Task: estimate the r²SCAN+rVV10 result for C8H10F3N3O3 (P-1).
Answer: dE_g/dP -135 meV/GPa, theoretical ∂Eg/∂(ln V) 1.69 eV, theoretical change in the smallest direct energy gap per unit volumetric strain 1.71 eV and bulk modulus (K) 12.5 GPa

Q: What does r²SCAN+rVV10 shifted to the HSE06 gap give for RbAgPuSe3 (Cmcm)?
A: The long-wavelength refractive index is 2.83, the high-frequency dielectric constant is 8.00, the real refractive index (589 nm) is 2.27, the long-wavelength refractive-index anisotropy is 0.709, the optical anisotropy Δn (589 nm) is 0.514 and the E_onset (direct absorption, α = 1/μm) is 1.28 eV.

Task: estimate the r²SCAN+rVV10 result for YSe2Cl2 (C2/m).
Answer: average QTAIM atomic volume of Y 14.1 Å³, average QTAIM atomic volume of Se 33.5 Å³ and average QTAIM atomic volume of Cl 31.8 Å³

Task: estimate the r²SCAN+rVV10 result for RbZnNpS3 (Cmcm).
Answer: effective hole mass along the crystallographic c axis 1.5 m_0 and mh* along a 8.0 m_0

Q: What does r²SCAN+U give for bavsiite (BaVSi2O7)?
A: The per-atom electron population of the occupied Ba(5p) states is 5.9, the VBM-referenced center of mass of the occupied Ba 5p partial DOS is -12.31 eV, the per-atom electron population of the occupied V(3d) states is 3.0, the VBM-referenced center of mass of the occupied V 3d partial DOS is -3.61 eV, the per-atom electron population of the occupied Si(3p) states is 0.9 and the VBM-referenced center of mass of the occupied Si 3p partial DOS is -6.38 eV.

Q: What does r²SCAN give for Ti3MoCo2 (P4/mmm)?
A: The theoretical band gap is 0.00 eV.

Task: estimate the r²SCAN result for KHS2O7 (potassium hydrogen disulfate) (P21/c).
Answer: distance to the convex hull 0.0 meV/atom, crystal binding energy relative to isolated atoms 4.15 eV/atom and theoretical density 2.38 g/cm³

Q: What does r²SCAN with spin–orbit coupling give for Na2CaGe (Pmmn)?
A: The r2SCAN band gap with spin-orbit coupling is 0.15 eV.

Q: What does r²SCAN+rVV10 give for BaPb3S4 (Cmmm)?
A: The electron effective mass me* along the c direction is 0.15 m_0, the electron effective mass along [100] is 0.16 m_0 and the electron effective mass along b is 0.75 m_0.

Task: estimate the r²SCAN result for Rb2Zr3OF12 (R-3m).
Answer: modulus of the oxygen nuclear quadrupole coupling e²Qq/h 0.035 MHz and highest O NQR frequency 0.011 MHz

Q: What does r²SCAN give for Y2Rh2Ir3B4 (Fmmm)?
A: The optical absorption per unit volume of a small spherical particle in water between 400 and 700 nm is 14 μm²/μm³ and the optical absorption per unit volume of a small spherical particle in water between 700 and 1350 nm is 3.8 μm²/μm³.

Task: estimate the r²SCAN+U result for MnBO3 (P-1).
Answer: magnetization 1.02 T

Task: estimate the r²SCAN result for Sc3SbP (Pmmn).
Answer: modulus of rigidity 40.7 GPa, Young modulus 105 GPa, Poisson ratio 0.29, theoretical density 4.37 g/cm³, bulk modulus (K) 83.6 GPa and elastic anisotropy index Aᵁ 1.5

Task: estimate the r²SCAN+rVV10 result for C6H18Cl4N2Pt (P21/c).
Answer: cohesion energy calculated with SO coupling 3.87 eV/atom

Q: What does r²SCAN give for Ag2MgZr2F14 (C2/m)?
A: The energy separation to the next valence band of the same spin is 0.06 eV.

Q: What does r²SCAN give for W2Rh9Pt (P4/mmm)?
A: The bandwidth of hyperbolic dispersion is 0.00 eV and the average imaginary part of the interband relative permittivity (800–2500 nm) is 80.